Simulation summary

According to SevenNet-0 (machine-learned potential), Cs2AgAuO2 [Amm2] (2 + 2 superlattice) has a V/N of 31.5 Å3/atom.
At the PBE level, Cu4CoNiSn2 [C2/m, No. 12] (superlattice with 2/2 periodicity) (remark: doubtful) shows a net spin moment of 0.03 Bohr magnetons per atom.
According to PBE, cubic SrTiO3 (remark: doubtful) has a direction-averaged hole mass m_h (harmonic mean) of 1.168 m_0.
At the PBE level, a sheet of WSSe (two layers, parallel, S over a hollow) (remark: doubtful) shows a conduction band minimum below the vacuum level of 3.23 eV.